{"formula": "HCl-modified H-Si(111) (originally one H on each top Si, 0.9 HCl/nm² added)", "case": "recoil ejection of H from the surface, topmost H, bonded to 1 surface Si atom, initial velocity along the outward normal, 1.15 nm² supercell, T = 0 K", "xc": "r2SCAN", "length of the H-Si bond anchoring it to the surface prior to recoil [angstrom]": 1.50, "q(H) of the kicked atom (Bader partitioning, before recoil) [e]": -0.61}